Computed values

Cd₃PbSe₂SnTe₃ (space group C2) by PET-OMAD-S (machine-learned potential) (remark: doubtful: the cell and its end members may not have kept one structure) -> ΔE_mix vs. Imm2 Pb₄SnSe₂Te₃ and Imm2 Cd₄SnSe₂Te₃ 6.198 meV/atom